GdHf16Ta(CN2)9N18 in P3
functional: r²SCAN
crystal density: 8.12 g/cm^3
energy relative to competing phases: 14 meV/atom
cohesive energy: 6.89 eV per atom

WAs in #62
functional: r²SCAN
crystal density: 13.16 g/cm^3
cohesive energy: 5.39 eV per atom
D(EF): 0.378 per eV per atom

Co5Pt4 in #63
functional: r²SCAN
crystal density: 15.13 g/cm^3
D(EF): 0.63 per eV per atom

Sc2WO6 in P321
functional: r²SCAN
crystal density: 5.84 g/cm^3
energy relative to competing phases: -13 meV/atom
cohesive energy: 6.87 eV per atom

Ti2Ni4Pd5Al in #123
functional: r²SCAN
crystal density: 9.35 g/cm^3
energy relative to competing phases: 48 meV/atom
cohesive energy: 4.87 eV per atom
D(EF): 0.35 per eV per atom

CsZr12Si12Te7Se5I in #38
functional: r²SCAN
crystal density: 5.62 g/cm^3
energy relative to competing phases: 18 meV/atom
cohesive energy: 5.12 eV per atom
D(EF): 0.18 per eV per atom

Mg2GaF7 in P42/mnm
functional: r²SCAN
crystal density: 3.70 g/cm^3
energy relative to competing phases: 26 meV/atom
cohesive energy: 4.68 eV per atom

GeMoAs23Te24Se23 in P1
functional: r2SCAN+rVV10
crystal density: 5.38 g/cm^3
energy relative to competing phases: 78 meV/atom
cohesive energy: 2.84 eV per atom
D(EF): 0.00 per eV per atom